Relaxed structures from a DFT study of an adlayer of CN on Al-terminated NiAl(100)

They can include metastable forms and reference structures, such as a clean host or a free molecule. Learned potentials proposed many of the starting structures, and made any amorphous part.

A slab (Al48C4N4Ni36), relaxed in rev-vdW-DF2 with the first 48 atoms held:
92
Lattice="10.3862 0 0 -3.9947 9.5872 0 0 0 25" pbc="T T F"
Al 1.997 0.4 6
Al 5.992 1.198 6
Al -0.399 1.997 6
Al 3.595 2.796 6
Al 7.59 3.595 6
Al 1.198 4.394 6
Al 5.193 5.193 6
Al -1.198 5.992 6
Al 2.796 6.791 6
Al 6.791 7.59 6
Al 0.399 8.389 6
Al 4.394 9.188 6
Ni 0 0 7.44
Ni 3.995 0.799 7.44
Ni 7.989 1.598 7.44
Ni 1.598 2.397 7.44
Ni 5.593 3.196 7.44
Ni -0.799 3.995 7.44
Ni 3.196 4.794 7.44
Ni 7.19 5.593 7.44
Ni 0.799 6.392 7.44
Ni 4.794 7.19 7.44
Ni -1.598 7.989 7.44
Ni 2.397 8.788 7.44
Al 1.997 0.4 8.881
Al 5.992 1.198 8.881
Al -0.399 1.997 8.881
Al 3.595 2.796 8.881
Al 7.59 3.595 8.881
Al 1.198 4.394 8.881
Al 5.193 5.193 8.881
Al -1.198 5.992 8.881
Al 2.796 6.791 8.881
Al 6.791 7.59 8.881
Al 0.399 8.389 8.881
Al 4.394 9.188 8.881
Ni 0 0 10.321
Ni 3.995 0.799 10.321
Ni 7.989 1.598 10.321
Ni 1.598 2.397 10.321
Ni 5.593 3.196 10.321
Ni -0.799 3.995 10.321
Ni 3.196 4.794 10.321
Ni 7.19 5.593 10.321
Ni 0.799 6.392 10.321
Ni 4.794 7.19 10.321
Ni -1.598 7.989 10.321
Ni 2.397 8.788 10.321
Al 5.999 1.181 11.749
Al 3.623 2.786 11.739
Al 1.156 4.399 11.745
Al 5.213 5.183 11.749
Al 2.776 6.821 11.745
Al 6.797 7.556 11.744
Al 4.377 9.179 11.745
Al 2.008 0.409 11.754
Al -0.379 2.009 11.755
Al 7.617 3.607 11.76
Al -1.232 5.98 11.763
Al 0.386 8.414 11.759
Ni 3.154 4.817 13.029
Ni 5.657 3.164 13.144
Ni 6.372 9.512 13.134
Ni 8.008 1.604 13.226
Ni 1.701 2.454 13.201
Ni 0.714 6.437 13.155
Ni 4.803 7.154 13.199
Ni -1.624 7.978 13.246
Ni 4.03 0.816 13.341
Ni 2.368 8.812 13.343
Ni -0.83 4.007 13.351
Ni 7.192 5.569 13.418
Al 1.948 0.436 14.534
Al -0.315 1.942 14.517
Al 6.013 1.201 14.632
Al 3.649 2.811 14.616
Al 1.17 4.402 14.585
Al 5.171 5.151 14.593
Al 2.764 6.802 14.557
Al 6.787 7.6 14.643
Al 0.379 8.405 14.642
Al 4.399 9.199 14.582
Al 7.612 3.568 14.677
Al -1.187 5.99 14.686
C 2.874 5.005 15.441
N 3.966 4.283 15.811
C 5.358 8.522 16.245
C 6.598 2.232 16.283
C -0.231 7.391 16.297
N 6.304 7.906 16.621
N 7.224 3.175 16.651
N -0.828 6.429 16.659

A slab (Al48C4N4Ni36), relaxed in rev-vdW-DF2 with the first 48 atoms held:
92
Lattice="10.3862 0 0 -3.9947 9.5872 0 0 0 25" pbc="T T F"
Al 1.997 0.4 6
Al 5.992 1.198 6
Al -0.399 1.997 6
Al 3.595 2.796 6
Al 7.59 3.595 6
Al 1.198 4.394 6
Al 5.193 5.193 6
Al -1.198 5.992 6
Al 2.796 6.791 6
Al 6.791 7.59 6
Al 0.399 8.389 6
Al 4.394 9.188 6
Ni 0 0 7.44
Ni 3.995 0.799 7.44
Ni 7.989 1.598 7.44
Ni 1.598 2.397 7.44
Ni 5.593 3.196 7.44
Ni -0.799 3.995 7.44
Ni 3.196 4.794 7.44
Ni 7.19 5.593 7.44
Ni 0.799 6.392 7.44
Ni 4.794 7.19 7.44
Ni -1.598 7.989 7.44
Ni 2.397 8.788 7.44
Al 1.997 0.4 8.881
Al 5.992 1.198 8.881
Al -0.399 1.997 8.881
Al 3.595 2.796 8.881
Al 7.59 3.595 8.881
Al 1.198 4.394 8.881
Al 5.193 5.193 8.881
Al -1.198 5.992 8.881
Al 2.796 6.791 8.881
Al 6.791 7.59 8.881
Al 0.399 8.389 8.881
Al 4.394 9.188 8.881
Ni 0 0 10.321
Ni 3.995 0.799 10.321
Ni 7.989 1.598 10.321
Ni 1.598 2.397 10.321
Ni 5.593 3.196 10.321
Ni -0.799 3.995 10.321
Ni 3.196 4.794 10.321
Ni 7.19 5.593 10.321
Ni 0.799 6.392 10.321
Ni 4.794 7.19 10.321
Ni -1.598 7.989 10.321
Ni 2.397 8.788 10.321
Al 2.031 0.39 11.736
Al -0.421 2.015 11.718
Al 3.605 2.772 11.74
Al 1.182 4.396 11.73
Al 2.784 6.809 11.747
Al 6.007 1.183 11.767
Al 7.582 3.614 11.754
Al 5.202 5.189 11.75
Al -1.212 5.986 11.756
Al 6.789 7.595 11.758
Al 0.418 8.382 11.764
Al 4.386 9.189 11.756
Ni 1.538 2.394 13.139
Ni 0.023 0.09 13.164
Ni 7.991 1.651 13.238
Ni 5.627 3.17 13.226
Ni -0.816 3.992 13.246
Ni 3.175 4.804 13.159
Ni 4.743 7.162 13.185
Ni -1.549 7.944 13.202
Ni 4.083 0.748 13.296
Ni 0.777 6.374 13.258
Ni 7.17 5.619 13.353
Ni 2.402 8.765 13.377
Al 2.021 0.395 14.497
Al 3.56 2.782 14.48
Al 6.763 7.682 14.531
Al 4.459 9.187 14.528
Al -0.402 1.973 14.619
Al 1.234 4.376 14.56
Al 5.168 5.159 14.588
Al 2.775 6.76 14.634
Al 6.019 1.18 14.663
Al 7.592 3.631 14.652
Al -1.223 5.968 14.653
Al 0.397 8.383 14.664
C 0.589 3.375 16.221
C 4.185 5.823 16.244
C 6.655 2.225 16.29
C -0.281 7.364 16.29
N -0.019 2.421 16.589
N 7.262 3.187 16.637
N -0.906 6.412 16.635
N 3.23 6.423 16.623

A slab (Al48C6N6Ni36), relaxed in rev-vdW-DF2 with the first 48 atoms held:
96
Lattice="10.3862 0 0 -3.9947 9.5872 0 0 0 25" pbc="T T F"
Al 1.997 0.4 6
Al 5.992 1.198 6
Al -0.399 1.997 6
Al 3.595 2.796 6
Al 7.59 3.595 6
Al 1.198 4.394 6
Al 5.193 5.193 6
Al -1.198 5.992 6
Al 2.796 6.791 6
Al 6.791 7.59 6
Al 0.399 8.389 6
Al 4.394 9.188 6
Ni 0 0 7.44
Ni 3.995 0.799 7.44
Ni 7.989 1.598 7.44
Ni 1.598 2.397 7.44
Ni 5.593 3.196 7.44
Ni -0.799 3.995 7.44
Ni 3.196 4.794 7.44
Ni 7.19 5.593 7.44
Ni 0.799 6.392 7.44
Ni 4.794 7.19 7.44
Ni -1.598 7.989 7.44
Ni 2.397 8.788 7.44
Al 1.997 0.4 8.881
Al 5.992 1.198 8.881
Al -0.399 1.997 8.881
Al 3.595 2.796 8.881
Al 7.59 3.595 8.881
Al 1.198 4.394 8.881
Al 5.193 5.193 8.881
Al -1.198 5.992 8.881
Al 2.796 6.791 8.881
Al 6.791 7.59 8.881
Al 0.399 8.389 8.881
Al 4.394 9.188 8.881
Ni 0 0 10.321
Ni 3.995 0.799 10.321
Ni 7.989 1.598 10.321
Ni 1.598 2.397 10.321
Ni 5.593 3.196 10.321
Ni -0.799 3.995 10.321
Ni 3.196 4.794 10.321
Ni 7.19 5.593 10.321
Ni 0.799 6.392 10.321
Ni 4.794 7.19 10.321
Ni -1.598 7.989 10.321
Ni 2.397 8.788 10.321
Al 2.011 0.401 11.723
Al 6.014 1.185 11.731
Al -0.383 1.988 11.722
Al 3.596 2.802 11.709
Al 7.594 3.602 11.725
Al 1.173 4.401 11.725
Al 5.18 5.197 11.72
Al -1.211 5.993 11.74
Al 2.784 6.805 11.741
Al 6.788 7.579 11.741
Al 0.399 8.386 11.748
Al 4.404 9.182 11.744
Ni 5.601 3.191 13.112
Ni 4.018 0.815 13.188
Ni 8.032 1.615 13.189
Ni 1.616 2.414 13.184
Ni -0.809 3.942 13.176
Ni 3.145 4.795 13.152
Ni 4.778 7.189 13.197
Ni -1.613 8.026 13.193
Ni -3.944 9.561 13.211
Ni 7.119 5.576 13.278
Ni 0.792 6.413 13.253
Ni 2.414 8.771 13.292
Al 6 1.191 14.546
Al 3.597 2.792 14.528
Al 5.142 5.184 14.533
Al -1.216 5.982 14.486
Al 2.012 0.437 14.574
Al -0.377 1.958 14.576
Al 7.6 3.619 14.576
Al 1.175 4.423 14.56
Al 2.802 6.768 14.614
Al 6.814 7.554 14.613
Al 0.408 8.38 14.6
Al 4.401 9.214 14.572
C 6.709 2.179 16.179
C 0.552 3.392 16.208
C 4.43 4.206 16.173
C 5.381 8.52 16.23
C -0.597 9.062 16.24
N 2.459 0.137 16.538
N -0.053 2.424 16.536
N 7.326 3.13 16.54
N 3.806 3.249 16.502
C 2.649 6.805 16.57
N 6.314 7.867 16.563
N 2.486 6.861 17.726

A slab (Al48C6N6Ni36), relaxed in rev-vdW-DF2 with the first 48 atoms held:
96
Lattice="10.3862 0 0 -3.9947 9.5872 0 0 0 25" pbc="T T F"
Al 1.997 0.4 6
Al 5.992 1.198 6
Al -0.399 1.997 6
Al 3.595 2.796 6
Al 7.59 3.595 6
Al 1.198 4.394 6
Al 5.193 5.193 6
Al -1.198 5.992 6
Al 2.796 6.791 6
Al 6.791 7.59 6
Al 0.399 8.389 6
Al 4.394 9.188 6
Ni 0 0 7.44
Ni 3.995 0.799 7.44
Ni 7.989 1.598 7.44
Ni 1.598 2.397 7.44
Ni 5.593 3.196 7.44
Ni -0.799 3.995 7.44
Ni 3.196 4.794 7.44
Ni 7.19 5.593 7.44
Ni 0.799 6.392 7.44
Ni 4.794 7.19 7.44
Ni -1.598 7.989 7.44
Ni 2.397 8.788 7.44
Al 1.997 0.4 8.881
Al 5.992 1.198 8.881
Al -0.399 1.997 8.881
Al 3.595 2.796 8.881
Al 7.59 3.595 8.881
Al 1.198 4.394 8.881
Al 5.193 5.193 8.881
Al -1.198 5.992 8.881
Al 2.796 6.791 8.881
Al 6.791 7.59 8.881
Al 0.399 8.389 8.881
Al 4.394 9.188 8.881
Ni 0 0 10.321
Ni 3.995 0.799 10.321
Ni 7.989 1.598 10.321
Ni 1.598 2.397 10.321
Ni 5.593 3.196 10.321
Ni -0.799 3.995 10.321
Ni 3.196 4.794 10.321
Ni 7.19 5.593 10.321
Ni 0.799 6.392 10.321
Ni 4.794 7.19 10.321
Ni -1.598 7.989 10.321
Ni 2.397 8.788 10.321
Al 1.988 0.386 11.728
Al 6.001 1.212 11.728
Al -0.409 1.983 11.729
Al 3.604 2.811 11.729
Al 7.58 3.581 11.728
Al 1.208 4.408 11.728
Al 5.183 5.179 11.728
Al -1.189 6.007 11.729
Al 2.787 6.777 11.728
Al 6.8 7.604 11.727
Al 0.389 8.375 11.729
Al 4.404 9.202 11.729
Ni 3.994 0.799 13.108
Ni 1.597 2.396 13.108
Ni -0.798 3.995 13.107
Ni 7.19 5.592 13.107
Ni 4.795 7.192 13.108
Ni 2.397 8.788 13.107
Ni 7.98 1.604 13.306
Ni 5.603 3.189 13.307
Ni 3.184 4.802 13.308
Ni 0.81 6.383 13.306
Ni -1.607 7.996 13.309
Ni -3.985 9.581 13.306
Al -0.399 1.999 14.549
Al 3.595 2.796 14.548
Al 5.193 5.194 14.548
Al -1.199 5.991 14.548
Al 0.401 8.389 14.548
Al 4.393 9.186 14.549
Al 2.002 0.407 14.571
Al 5.986 1.191 14.57
Al 7.595 3.604 14.57
Al 1.192 4.385 14.57
Al 2.803 6.8 14.57
Al 6.786 7.582 14.571
C 2.917 1.778 16.167
C 0.279 3.017 16.169
C -1.878 4.973 16.166
C 5.873 6.212 16.166
C 3.715 8.169 16.168
C 1.079 9.408 16.166
N 2.291 0.84 16.546
N 5.699 0.759 16.546
N 0.905 3.955 16.546
N 7.883 4.036 16.546
N 6.497 7.149 16.547
N 3.09 7.231 16.547

A slab (Al48C6N6Ni36), relaxed in rev-vdW-DF2 with the first 48 atoms held:
96
Lattice="10.3862 0 0 -3.9947 9.5872 0 0 0 25" pbc="T T F"
Al 1.997 0.4 6
Al 5.992 1.198 6
Al -0.399 1.997 6
Al 3.595 2.796 6
Al 7.59 3.595 6
Al 1.198 4.394 6
Al 5.193 5.193 6
Al -1.198 5.992 6
Al 2.796 6.791 6
Al 6.791 7.59 6
Al 0.399 8.389 6
Al 4.394 9.188 6
Ni 0 0 7.44
Ni 3.995 0.799 7.44
Ni 7.989 1.598 7.44
Ni 1.598 2.397 7.44
Ni 5.593 3.196 7.44
Ni -0.799 3.995 7.44
Ni 3.196 4.794 7.44
Ni 7.19 5.593 7.44
Ni 0.799 6.392 7.44
Ni 4.794 7.19 7.44
Ni -1.598 7.989 7.44
Ni 2.397 8.788 7.44
Al 1.997 0.4 8.881
Al 5.992 1.198 8.881
Al -0.399 1.997 8.881
Al 3.595 2.796 8.881
Al 7.59 3.595 8.881
Al 1.198 4.394 8.881
Al 5.193 5.193 8.881
Al -1.198 5.992 8.881
Al 2.796 6.791 8.881
Al 6.791 7.59 8.881
Al 0.399 8.389 8.881
Al 4.394 9.188 8.881
Ni 0 0 10.321
Ni 3.995 0.799 10.321
Ni 7.989 1.598 10.321
Ni 1.598 2.397 10.321
Ni 5.593 3.196 10.321
Ni -0.799 3.995 10.321
Ni 3.196 4.794 10.321
Ni 7.19 5.593 10.321
Ni 0.799 6.392 10.321
Ni 4.794 7.19 10.321
Ni -1.598 7.989 10.321
Ni 2.397 8.788 10.321
Al 2.006 0.418 11.728
Al 5.978 1.182 11.729
Al -0.395 2.011 11.728
Al 3.585 2.78 11.729
Al 7.6 3.603 11.728
Al 1.19 4.38 11.726
Al 5.202 5.207 11.726
Al -1.209 5.984 11.728
Al 2.807 6.807 11.728
Al 6.786 7.577 11.728
Al 0.414 8.405 11.729
Al 4.386 9.169 11.728
Ni 0 0 13.105
Ni 7.975 1.576 13.109
Ni 5.593 3.198 13.104
Ni 3.196 4.794 13.104
Ni 0.799 6.389 13.104
Ni -1.583 8.011 13.109
Ni 3.984 0.791 13.314
Ni 1.585 2.404 13.308
Ni -0.791 4.006 13.301
Ni 7.182 5.58 13.301
Ni 4.806 7.183 13.308
Ni 2.407 8.796 13.314
Al -0.425 1.991 14.544
Al 3.6 2.809 14.544
Al 7.597 3.578 14.546
Al -1.205 6.009 14.546
Al 2.792 6.778 14.544
Al 6.816 7.596 14.543
Al 1.987 0.415 14.579
Al 5.98 1.207 14.573
Al 1.2 4.398 14.572
Al 5.192 5.189 14.572
Al 0.411 8.38 14.574
Al 4.404 9.172 14.579
C 9.305 0.975 16.168
C 6.9 2.585 16.166
C 4.272 3.828 16.165
C 2.119 5.759 16.165
C -0.51 7.001 16.166
C -2.914 8.611 16.167
N 8.714 0.015 16.545
N 6.242 1.667 16.537
N 0.148 7.919 16.538
N -2.323 9.571 16.545
N 1.493 4.825 16.552
N 4.899 4.761 16.552

A slab (Al48C6N6Ni36), relaxed in rev-vdW-DF2 with the first 48 atoms held:
96
Lattice="10.3862 0 0 -3.9947 9.5872 0 0 0 25" pbc="T T F"
Al 1.997 0.4 6
Al 5.992 1.198 6
Al -0.399 1.997 6
Al 3.595 2.796 6
Al 7.59 3.595 6
Al 1.198 4.394 6
Al 5.193 5.193 6
Al -1.198 5.992 6
Al 2.796 6.791 6
Al 6.791 7.59 6
Al 0.399 8.389 6
Al 4.394 9.188 6
Ni 0 0 7.44
Ni 3.995 0.799 7.44
Ni 7.989 1.598 7.44
Ni 1.598 2.397 7.44
Ni 5.593 3.196 7.44
Ni -0.799 3.995 7.44
Ni 3.196 4.794 7.44
Ni 7.19 5.593 7.44
Ni 0.799 6.392 7.44
Ni 4.794 7.19 7.44
Ni -1.598 7.989 7.44
Ni 2.397 8.788 7.44
Al 1.997 0.4 8.881
Al 5.992 1.198 8.881
Al -0.399 1.997 8.881
Al 3.595 2.796 8.881
Al 7.59 3.595 8.881
Al 1.198 4.394 8.881
Al 5.193 5.193 8.881
Al -1.198 5.992 8.881
Al 2.796 6.791 8.881
Al 6.791 7.59 8.881
Al 0.399 8.389 8.881
Al 4.394 9.188 8.881
Ni 0 0 10.321
Ni 3.995 0.799 10.321
Ni 7.989 1.598 10.321
Ni 1.598 2.397 10.321
Ni 5.593 3.196 10.321
Ni -0.799 3.995 10.321
Ni 3.196 4.794 10.321
Ni 7.19 5.593 10.321
Ni 0.799 6.392 10.321
Ni 4.794 7.19 10.321
Ni -1.598 7.989 10.321
Ni 2.397 8.788 10.321
Al 2.006 0.395 11.724
Al 6.016 1.181 11.733
Al -0.384 1.994 11.725
Al 3.614 2.796 11.714
Al 7.597 3.586 11.72
Al 1.191 4.408 11.726
Al 5.173 5.196 11.713
Al -1.202 5.998 11.737
Al 6.778 7.594 11.727
Al 2.771 6.792 11.752
Al 0.405 8.383 11.754
Al 4.381 9.195 11.754
Ni 5.613 3.212 13.145
Ni -0.803 3.989 13.133
Ni 4.016 0.782 13.178
Ni 1.647 2.431 13.167
Ni 3.173 4.772 13.181
Ni 7.154 5.573 13.166
Ni 4.753 7.202 13.186
Ni -1.616 8.002 13.21
Ni -3.988 9.57 13.197
Ni 8.068 1.619 13.279
Ni 0.767 6.404 13.312
Ni 2.389 8.736 13.299
Al 1.98 0.444 14.533
Al 6.02 1.202 14.474
Al 5.178 5.209 14.523
Al -0.348 1.98 14.551
Al 3.632 2.759 14.555
Al 7.569 3.578 14.569
Al 1.197 4.407 14.572
Al -1.23 5.997 14.552
Al 2.797 6.747 14.639
Al 6.792 7.552 14.561
Al 0.396 8.394 14.648
Al 4.375 9.207 14.617
C 0.334 2.962 16.196
C 4.579 4.169 16.181
C -1.956 5.017 16.184
C 5.428 8.522 16.23
C -1.08 9.386 16.235
N 3.999 3.186 16.511
N 0.955 3.918 16.531
N 7.793 4.078 16.54
N 6.375 7.873 16.535
C 2.859 6.805 16.593
N -0.134 8.757 16.574
N 2.929 6.884 17.756

A slab (Al48C7N7Ni36), relaxed in rev-vdW-DF2 with the first 48 atoms held:
98
Lattice="10.3862 0 0 -3.9947 9.5872 0 0 0 25" pbc="T T F"
Al 1.997 0.4 6
Al 5.992 1.198 6
Al -0.399 1.997 6
Al 3.595 2.796 6
Al 7.59 3.595 6
Al 1.198 4.394 6
Al 5.193 5.193 6
Al -1.198 5.992 6
Al 2.796 6.791 6
Al 6.791 7.59 6
Al 0.399 8.389 6
Al 4.394 9.188 6
Ni 0 0 7.44
Ni 3.995 0.799 7.44
Ni 7.989 1.598 7.44
Ni 1.598 2.397 7.44
Ni 5.593 3.196 7.44
Ni -0.799 3.995 7.44
Ni 3.196 4.794 7.44
Ni 7.19 5.593 7.44
Ni 0.799 6.392 7.44
Ni 4.794 7.19 7.44
Ni -1.598 7.989 7.44
Ni 2.397 8.788 7.44
Al 1.997 0.4 8.881
Al 5.992 1.198 8.881
Al -0.399 1.997 8.881
Al 3.595 2.796 8.881
Al 7.59 3.595 8.881
Al 1.198 4.394 8.881
Al 5.193 5.193 8.881
Al -1.198 5.992 8.881
Al 2.796 6.791 8.881
Al 6.791 7.59 8.881
Al 0.399 8.389 8.881
Al 4.394 9.188 8.881
Ni 0 0 10.321
Ni 3.995 0.799 10.321
Ni 7.989 1.598 10.321
Ni 1.598 2.397 10.321
Ni 5.593 3.196 10.321
Ni -0.799 3.995 10.321
Ni 3.196 4.794 10.321
Ni 7.19 5.593 10.321
Ni 0.799 6.392 10.321
Ni 4.794 7.19 10.321
Ni -1.598 7.989 10.321
Ni 2.397 8.788 10.321
Al 2.011 0.392 11.722
Al 6.013 1.187 11.722
Al -0.384 1.998 11.723
Al 3.598 2.8 11.701
Al 7.592 3.599 11.719
Al 1.177 4.395 11.722
Al 5.189 5.198 11.718
Al -1.213 5.991 11.745
Al 2.779 6.802 11.735
Al 6.783 7.583 11.736
Al 0.398 8.389 11.742
Al 4.402 9.185 11.736
Ni 5.599 3.188 13.101
Ni 3.167 4.793 13.135
Ni 4.018 0.816 13.171
Ni 8.026 1.617 13.176
Ni 1.626 2.401 13.169
Ni -0.819 3.98 13.18
Ni 0.76 6.398 13.229
Ni 4.764 7.189 13.177
Ni -1.614 7.988 13.192
Ni -3.95 9.574 13.195
Ni 7.161 5.587 13.269
Ni 2.411 8.777 13.266
Al 5.992 1.184 14.536
Al 3.601 2.793 14.52
Al 1.198 4.412 14.541
Al 5.167 5.196 14.526
Al 2.01 0.423 14.558
Al -0.381 1.971 14.561
Al 7.586 3.607 14.567
Al -1.211 5.983 14.61
Al 2.78 6.761 14.593
Al 6.789 7.567 14.595
Al 0.417 8.383 14.585
Al 4.39 9.218 14.558
C 6.697 2.149 16.183
C 0.571 3.38 16.19
C 4.44 4.219 16.161
C 5.362 8.547 16.226
C -0.587 9.075 16.222
N 2.467 0.152 16.504
N -0.039 2.413 16.504
N 7.32 3.106 16.507
N 3.814 3.261 16.48
C 2.725 6.835 16.544
N 6.302 7.89 16.522
C -1.16 5.996 16.556
N -1.106 6.009 17.723
N 2.687 6.943 17.707

A slab (Al48C7N7Ni36), relaxed in rev-vdW-DF2 with the first 48 atoms held:
98
Lattice="10.3862 0 0 -3.9947 9.5872 0 0 0 25" pbc="T T F"
Al 1.997 0.4 6
Al 5.992 1.198 6
Al -0.399 1.997 6
Al 3.595 2.796 6
Al 7.59 3.595 6
Al 1.198 4.394 6
Al 5.193 5.193 6
Al -1.198 5.992 6
Al 2.796 6.791 6
Al 6.791 7.59 6
Al 0.399 8.389 6
Al 4.394 9.188 6
Ni 0 0 7.44
Ni 3.995 0.799 7.44
Ni 7.989 1.598 7.44
Ni 1.598 2.397 7.44
Ni 5.593 3.196 7.44
Ni -0.799 3.995 7.44
Ni 3.196 4.794 7.44
Ni 7.19 5.593 7.44
Ni 0.799 6.392 7.44
Ni 4.794 7.19 7.44
Ni -1.598 7.989 7.44
Ni 2.397 8.788 7.44
Al 1.997 0.4 8.881
Al 5.992 1.198 8.881
Al -0.399 1.997 8.881
Al 3.595 2.796 8.881
Al 7.59 3.595 8.881
Al 1.198 4.394 8.881
Al 5.193 5.193 8.881
Al -1.198 5.992 8.881
Al 2.796 6.791 8.881
Al 6.791 7.59 8.881
Al 0.399 8.389 8.881
Al 4.394 9.188 8.881
Ni 0 0 10.321
Ni 3.995 0.799 10.321
Ni 7.989 1.598 10.321
Ni 1.598 2.397 10.321
Ni 5.593 3.196 10.321
Ni -0.799 3.995 10.321
Ni 3.196 4.794 10.321
Ni 7.19 5.593 10.321
Ni 0.799 6.392 10.321
Ni 4.794 7.19 10.321
Ni -1.598 7.989 10.321
Ni 2.397 8.788 10.321
Al 2.015 0.398 11.724
Al 6.005 1.183 11.72
Al -0.383 2.001 11.719
Al 3.599 2.8 11.707
Al 7.594 3.598 11.714
Al 1.183 4.401 11.724
Al 5.184 5.191 11.717
Al -1.208 5.998 11.744
Al 2.774 6.8 11.741
Al 6.784 7.585 11.731
Al 0.398 8.388 11.748
Al 4.399 9.177 11.729
Ni 5.606 3.176 13.104
Ni 4.022 0.815 13.188
Ni 8.01 1.598 13.151
Ni 1.625 2.418 13.174
Ni -0.806 3.995 13.168
Ni 3.166 4.794 13.153
Ni 7.163 5.591 13.235
Ni 4.765 7.177 13.173
Ni -1.619 8 13.196
Ni -3.952 9.571 13.18
Ni 0.761 6.395 13.261
Ni 2.408 8.781 13.27
Al -0.407 1.967 14.525
Al 3.611 2.792 14.527
Al 7.603 3.613 14.536
Al 5.188 5.189 14.527
Al 4.397 9.212 14.543
Al 1.998 0.438 14.563
Al 6.002 1.188 14.564
Al 1.196 4.405 14.576
Al -1.217 5.996 14.605
Al 2.789 6.769 14.605
Al 6.786 7.567 14.588
Al 0.413 8.385 14.597
C 7.039 2.55 16.18
C 0.269 2.928 16.192
C 4.476 4.217 16.166
C 5.353 8.561 16.223
C -0.603 9.076 16.231
N 2.451 0.152 16.515
N 6.439 1.581 16.514
N 3.861 3.251 16.478
N 0.922 3.868 16.498
C -1.456 5.854 16.536
N 6.295 7.903 16.51
C 2.729 6.883 16.552
N -1.72 5.689 17.662
N 2.666 7.032 17.709

A slab (Al48C8N8Ni36), relaxed in rev-vdW-DF2 with the first 48 atoms held:
100
Lattice="10.3862 0 0 -3.9947 9.5872 0 0 0 25" pbc="T T F"
Al 1.997 0.4 6
Al 5.992 1.198 6
Al -0.399 1.997 6
Al 3.595 2.796 6
Al 7.59 3.595 6
Al 1.198 4.394 6
Al 5.193 5.193 6
Al -1.198 5.992 6
Al 2.796 6.791 6
Al 6.791 7.59 6
Al 0.399 8.389 6
Al 4.394 9.188 6
Ni 0 0 7.44
Ni 3.995 0.799 7.44
Ni 7.989 1.598 7.44
Ni 1.598 2.397 7.44
Ni 5.593 3.196 7.44
Ni -0.799 3.995 7.44
Ni 3.196 4.794 7.44
Ni 7.19 5.593 7.44
Ni 0.799 6.392 7.44
Ni 4.794 7.19 7.44
Ni -1.598 7.989 7.44
Ni 2.397 8.788 7.44
Al 1.997 0.4 8.881
Al 5.992 1.198 8.881
Al -0.399 1.997 8.881
Al 3.595 2.796 8.881
Al 7.59 3.595 8.881
Al 1.198 4.394 8.881
Al 5.193 5.193 8.881
Al -1.198 5.992 8.881
Al 2.796 6.791 8.881
Al 6.791 7.59 8.881
Al 0.399 8.389 8.881
Al 4.394 9.188 8.881
Ni 0 0 10.321
Ni 3.995 0.799 10.321
Ni 7.989 1.598 10.321
Ni 1.598 2.397 10.321
Ni 5.593 3.196 10.321
Ni -0.799 3.995 10.321
Ni 3.196 4.794 10.321
Ni 7.19 5.593 10.321
Ni 0.799 6.392 10.321
Ni 4.794 7.19 10.321
Ni -1.598 7.989 10.321
Ni 2.397 8.788 10.321
Al 1.984 0.409 11.721
Al 6.006 1.199 11.725
Al -0.401 1.998 11.749
Al 3.58 2.79 11.716
Al 7.599 3.589 11.728
Al 1.19 4.386 11.736
Al 5.185 5.198 11.714
Al -1.194 5.979 11.725
Al 2.801 6.788 11.726
Al 6.791 7.606 11.716
Al 0.411 8.381 11.727
Al 4.398 9.199 11.736
Ni 4.003 0.8 13.138
Ni 5.559 3.196 13.147
Ni 7.178 5.624 13.147
Ni -1.596 7.982 13.138
Ni -0.01 0.04 13.216
Ni 8.031 1.607 13.219
Ni 1.558 2.391 13.216
Ni -0.791 3.953 13.219
Ni 3.189 4.784 13.162
Ni 0.819 6.375 13.203
Ni 4.8 7.201 13.162
Ni 2.419 8.776 13.203
Al 2.066 0.354 14.512
Al 6.018 1.173 14.532
Al 3.571 2.801 14.546
Al 7.505 3.652 14.513
Al 5.197 5.191 14.537
Al -1.165 5.977 14.532
Al 6.778 7.611 14.546
Al 1.208 4.401 14.594
Al 2.774 6.806 14.57
Al 0.404 8.386 14.558
Al 4.392 9.176 14.594
Al -0.43 2.018 14.867
C 5.033 1.857 16.181
C 3.789 6.129 16.202
C -2.175 6.624 16.181
C 0.834 1.175 16.262
C 8.687 2.864 16.281
N 1.804 0.529 16.474
N 4.08 2.499 16.464
N 7.717 3.51 16.501
C 1.099 4.401 16.539
N 4.748 5.49 16.474
N 7.252 7.255 16.464
C 0.604 8.252 16.489
C 4.347 9.279 16.539
N 0.811 8.113 17.631
N 0.94 4.342 17.696
N 4.339 9.449 17.695
